Calculated properties

| compound | symmetry | system | experimental value | theory | result |
|---|---|---|---|---|---|
| O$_5$Sn$_4$ | No. 87 | - | - | DFT-PBEsol | density 6.444 g/cm3; mean nearest-neighbor separation 2.227 Å; cell length a 7.937 Å; c lattice constant 4.539 Å; average O-site bond length (first coordination sphere) 2.364 Å |
| chalcopyrite ZnGeP2 | I-42d | -1% biaxial strain in the (110) plane | unstrained ZnGeP2 (I-42d): band gap 2.2 eV | hybrid DFT (HSE06) | computed VBM–CBM gap 1.90 eV |
| CuHfPt$_2$ | No. 123 | - | - | GAM | ΔE$_f$ -0.60 eV/atom |
| SiSn | No. 187 | external pressure of 0.5 GPa | - | hybrid DFT (HSE06) | cell length a 4.216 Å; c lattice constant 6.961 Å; density 4.551 g/cm3; mean nearest-neighbor separation 2.477 Å; shortest bond length from Si to its first coordination sphere 2.363 Å; largest Si–ligand distance in the first coordination shell 2.590 Å |